{"compound": "rhombohedral K₂Sn₂O₃", "space_group": "R3̄m", "method": "r2SCAN", "density ρ [g/cm3]": 4.06, "energy relative to competing phases [meV per atom]": 5, "cohesive energy E_c [eV/atom]": 3.98, "experiment": "density 3.98 g/cm³ (rhombohedral)"}
{"compound": "zircon-type scandium phosphate", "method": "HSE06", "calculated smallest direct gap [eV]": 7.05}
{"compound": "Os2B3", "space_group": "P63/mmc", "method": "r2SCAN", "net spin moment [μB/atom]": 0.00}
{"compound": "Ti2MoP2H2", "space_group": "R-3m", "method": "r2SCAN", "ΔE_f [eV/atom]": -0.76}
{"compound": "2H-MoSeS", "space_group": "P63mc", "method": "r2SCAN", "largest principal effective mass of holes [m_0]": 1.00, "vertical energy spacing from the valence band edge to the next band below [eV]": 0.71, "minimum interband spacing to the next-higher band over near-edge electron states [eV]": 0.00, "smallest energy separation to the next band among states near the valence band maximum [eV]": 0.33, "average effective mass of the heavier carrier [m_0]": 0.95}
{"compound": "Ba₃YbB₈S₁₆", "space_group": "P422", "method": "r2SCAN", "density ρ [g/cm3]": 3.42, "energy relative to competing phases [meV per atom]": 41, "cohesive energy E_c [eV/atom]": 4.84}
{"compound": "B2 TiRe", "method": "PBEsol", "logarithmically averaged phonon energy ħω_log [meV]": 19.7, "λ⟨ω²⟩ [meV²]": 176}
{"compound": "CoPtBe2", "space_group": "Fm-3m", "method": "phonons alone in r2SCAN, at 300 K", "electron MFP at 300 K from r²SCAN [nm]": 31.9}
{"compound": "Pb₂Os(CN)₆", "space_group": "P3̄", "method": "r2SCAN", "optical permittivity ε_opt": 4.09}
{"compound": "CaZnAl2", "space_group": "Cmcm", "method": "r2SCAN", "mean atomic volume [A^3/atom]": 19.7}
{"compound": "Hf₄N₅", "space_group": "I4/m", "method": "r2SCAN", "ΔE_f [eV/atom]": -1.85}
{"compound": "PaPt₅Si", "space_group": "P4/mmm", "method": "r2SCAN", "Allen-Dynes logarithmic average frequency ω_ln calculated with the r2SCAN functional [meV]": 9.0, "clean-limit London penetration depth (r2SCAN) [nm]": 82, "clean-limit coherence length (r2SCAN) [nm]": 548, "r2SCAN product λ⟨ω²⟩ of EPC constant and mean square phonon frequency [meV²]": 107}
{"compound": "CaRh₆Si₃B", "space_group": "P6̄m2", "method": "anisotropic Eliashberg theory in PBEsol", "T_c (aniso. Eliashberg) [K]": 0.0}
{"compound": "LiRh₂P", "space_group": "Fm3̄m", "method": "r2SCAN", "ΔE_f [eV/atom]": -0.70}
{"compound": "La₂MgIr₃", "space_group": "R3̄m", "method": "PBE", "mean atomic volume [A^3/atom]": 19.9}
{"compound": "CaNH", "space_group": "Pnma", "method": "evGW0 from PBE", "E_g^dir (evGW₀) [eV]": 4.44}